Computed values

* perovskite RbMnF3 (Pm-3m): HSEsol calculated electronic band gap 5.33 eV
* Rb2CsScF6 (I4/m), +1.2% biaxial strain in the (110) plane: HSE06 hybrid DFT calculated electronic band gap 7.99 eV
* β-SnF2: DFT-LDA calculated electronic band gap 3.25 eV
* HfO2 (Pa-3): HSE06 hybrid DFT calculated electronic band gap 5.54 eV; vs experimental value: HfO2 (phase not stated): band gap 5.8 eV